* MAX-phase GaTi2N, Sb at the Ti position, 1 in 16: N12 density of states within about 0.4 eV of the Fermi energy 0.489 states/eV per atom
* Ca2VO4 in Pbam, (010) surface, 9.2 Å film: r²SCAN+D3(BJ)-ATM surface energy γ 1.62 J/m2
* ordered WGe0.5Si1.5(0 1 0) surface in Immm, 11.9 Å film: MGGAC workfunction 4.71 eV
* V3Ti in P4/nmm: MS-B86bl density of states within about 0.2 eV of the Fermi energy 1.717 states/eV per atom